DFT results

Formula  Case  Method  Remark  Thermodynamic charge transition level ε(+1/0) referenced to the InP valence band maximum [eV]
an O vacancy near the interface of Al2O3 on In-terminated InP(001)  3.5 Å into the amorphous Al2O3 from interface 1, the upper cation-terminated (001) face of InP against Al2O3, at a site bonded to 3 Al  TASK  one site in one model; a metastable level in HSE06; the same calculation in HSE06 missed its lab check  0.73